First-principles data

* Ca2As3PN8 (P1): r2SCAN mass density 4.004 g cm⁻³, average nearest-neighbor distance ⟨dNN⟩ 1.812 Å, length of lattice vector a 5.546 Å, b 5.699 Å, lattice parameter c 6.980 Å, P–neighbour distance averaged over the 4 closest atoms 1.657 Å
* HgZn2SSe2 (Imm2): mBJ electron effective mass m* 0.18 m_0